Calculated properties

| formula | space group | case | functional | remark | result |
|---|---|---|---|---|---|
| 2H-aluminum nitride | - | B substituting for Al paired with Sc substituting for Al, in its lowest form at each charge | DFT (r2SCAN) | not checked against measurements | lowest principal value of the elastic dipole (positive if it expands the crystal) (charge 0) -6.9 eV; middle principal value of the elastic dipole (positive if it expands the crystal) (charge 0) -3.9 eV; highest principal value of the elastic dipole (positive if it expands the crystal) (charge 0) -1.4 eV |
| the reaction CH3CH2I* → C2H5* + I* on Ir(111) precovered with 7.8 Cl per nm² | - | 1.03 nm² cell | r²SCAN+rVV10//rev-vdW-DF2 | not checked against measurements; the layer rearranges into a higher form than its reference, and a lower one may exist; the search may have missed a lower arrangement of the layer | reaction energy (each species adsorbed separately) -0.23 eV |
| rock salt ZnO with Na on 16.7% of the cation sites and Ga on 16.7% of the cation sites | - | stress-free, one quasi-random Zn32Na8Ga8O48 cell | r²SCAN+rVV10 | - | effective coordination number of O 5.6; mean bond length of O 2.113 Å |
| a-Ga₂O₃ | - | Ga atom (bonded to 5 O at 1.86 to 2.09 Å), defect-free, quenched sample 6 | DFT (r2SCAN) | such values missed their lab check; a learned potential made the glass | quadrupole coupling C_Q of ⁷¹Ga -25.1 MHz; field-gradient asymmetry η 0.60 |
| the reaction Mo((CH3)3CN)2(N(CH3)2)2* → Mo((CH3)3CN)2(CH3NCH2)(N(CH3)2)* + H* on Mo(110) precovered with 24.0 B per nm² | - | 1.75 nm² cell | harmonic transition-state theory on rev-vdW-DF2 | this method missed its lab check on clean surfaces' barriers; the search may have missed a lower arrangement of the layer | log10 of the forward rate constant in s⁻¹ (200 °C) 6.4; log10 of the forward rate constant in s⁻¹ (300 °C) 7.7; log10 of the forward rate constant in s⁻¹ (400 °C) 8.7 |
| hydroxylated (11̄02) surface of α-Al₂O₃ with OH coverages of 4.1 nm⁻² (terminal) and 4.1 nm⁻² (bridging) | - | surface Al atom (bonded to 6 O; 1.7 Å below the adsorbate-free surface's top heavy atom) beside reacted HCl (split into Cl (on Al) and H (on O)), coverage 0.82 per nm² | PBEsol ΔSCF on r²SCAN+rVV10 geometries | its lab check passed, but had no case like this; other products may be lower | core-level Al 2p3/2 binding-energy shift (relative to the substrate's own line) 0.25 eV |
| hexagonal niobium disilicide (NbSi₂) | #180 | W substituting for Nb, rich limits set by the pure elements or spontaneous vacancies, ignoring other compounds | PBEsol on r²SCAN geometries | not checked against measurements | solution energy (Nb-rich, W from bulk W) 0.80 eV; solution energy (Si-rich, W from bulk W) -1.17 eV |
| α-cristobalite SiO2(101) with 4.9 single silanols per nm² | - | gain peak (mostly the umbrella of CH3 bonded to Ga) in the infrared difference spectrum (after less before, reacting groups only, field normal to the surface, 20 cm-1 line width) of the step O-SiMe3* + GaMe3 → O-GaMe2* + SiMe4 (earlier: SiMe3(NMe2) binds at O-H and loses NMe2 as HNMe2), 1.6 nm² cell | r²SCAN+rVV10 | not checked against measurements; the product may have lower forms | infrared intensity gained (per cell, as that of one line of the same height) 4.8 km/mol |
| adsorbate-free NiO(100) | - | etch step SF6(g) → 2 F (each on 1 Ni) + SF4 (on 1 Ni), where the SF4 is held only through its F, with no bond from its S to the surface (SF6 breaking its S-F bond), 1.38 nm² cell | transition-state theory on HSE06-D3(BJ)//r²SCAN+rVV10 | not checked against measurements; a barrierless path may exist; a spin crossing wasn't calculated; a structure isn't fully relaxed; its electronic state is in doubt; no Hubbard U | log10 of the rate of crossing the barrier in s⁻¹ (from the gas at 1 Torr, per free site, 25 °C) -16.9; log10 of the rate of crossing the barrier in s⁻¹ (from the gas at 1 Torr, per free site, 250 °C) -7.9; log10 of the rate of crossing the barrier in s⁻¹ (from the gas at 1 Torr, per free site, 600 °C) -2.8; log10 of the rate constant of crossing the barrier in s⁻¹ (from the adsorbed state, 25 °C) -10.6; log10 of the rate constant of crossing the barrier in s⁻¹ (from the adsorbed state, 250 °C) 0.0; log10 of the rate constant of crossing the barrier in s⁻¹ (from the adsorbed state, 600 °C) 5.7 |
| HF-modified H-Si(111) (originally one H on each top Si, 1.7 HF/nm² added) | - | recoil ejection of Si from the surface, kick along the outward normal to the Si atom and not to its ligands, which has 1 Si-Si, 2 Si-F and 1 Si-H bonds to the surface or its ligands and lies 0.65 Å below the highest atom, 1.15 nm² cell at 0 K, one trajectory after a recoil of 5.19 eV, the departing fragment being the kicked atoms with any ligands that hung on them, less any that have broken away | r²SCAN molecular dynamics | may be off, as the trajectory didn't conserve energy well | rise of the departing fragment (at 21.96 fs) 0.50 Å; rise of the departing fragment (at 49.67 fs) 1.01 Å; rise of the departing fragment (at 81.43 fs) 1.51 Å; rise of the departing fragment (at 118 fs) 2.00 Å |
| Al(111) (clean surface) | - | C atom (in C8H13Pt; bonded to 3 C and Pt) of the adsorbed product of the step Pt(MeCp)Me3 → Pt(MeCp)Me2* + Me*, coverage 0.91 per nm² | RPBE ΔSCF on r²SCAN+rVV10 geometries | its lab check passed, but had no case like this; the product may have lower forms; a charge-transfer final state, so the main line may lie higher | core-level C 1s binding energy (from the Fermi level, calibrated to one measured line) 284.98 eV |
| the aqueous cleavage of the Si-Si bond of Si(OH)3-Si(SiH3)3 (a cluster model of silicon) by F⁻ | - | 3 further explicit waters, etchant at 1 mol/L, associative path | ωB97M-V/SMD//B3LYP-D4 | this method missed its lab check | Gibbs energy barrier at 25 °C (largest rise from the reactants or any minimum reached first) 40.8 kJ/mol; log10 of the Eyring rate per bond in s⁻¹ (25 °C, 1 mol/L of etchant) 5.6; log10 of the second-order Eyring rate constant per bond in L mol⁻¹ s⁻¹ (25 °C, dilute limit) 5.6 |
| C diffusion along the Cu(111)/Ru(0001) coincidence interface | - | matched at 13:12 surface cells, rotated by 16.1°, Ru strained by -2.7% and -2.7% | RPBE | the same calculation in r2SCAN missed its lab check; an idealized interface; metastable, as the host can rebuild around the defect | activation energy including any defect formation (along [-101]) 1.01 eV; activation energy including any defect formation (along [1-21]) 1.01 eV; activation energy in the easiest direction minus the bulk's -0.05 eV; activation energy in the easiest direction minus the bulk's, plus the segregation energy -2.08 eV |
| monolayer SnTe (SnS type) | - | at +2% strain along the zigzag axis with the other axis held, in a form that is relaxed from a start with the two planes slid opposite ways, and the metals close together between the chalcogens, on the polar form's lattice | DFT (r2SCAN) | not checked against measurements | energy relative to the polar form 170.40 meV per 4-atom cell |
| anatase (titanium dioxide) | - | vanadium substituting for Ti, charge +2, spin 1/2, about C1 symmetry, nucleus: V with 6 O at 1.69 to 2.09 Å, part of the defect, 2.09 Å from the atom with the most spin | r²SCAN on HSE06 geometries | not checked against measurements; a lower, rearranged state exists | quadrupole coupling eQVzz/h of ⁵¹V -3.34 MHz |
| reaction Ti(N(CH3)2)2Cl2* → Ti(N(CH3)2)Cl2* + N(CH3)2* on Al-terminated γ-TiAl(110) precovered with 3.7 CH3CH(CH2)CH3 per nm² | - | 1.37 nm² cell | RPBE//rev-vdW-DF2 | the surface itself rearranges; the layer rearranges into a higher form than its reference, and a lower one may exist; may include a further rebuilding of the surface | energy of the transition state relative to the gas-phase reactant 5.03 eV |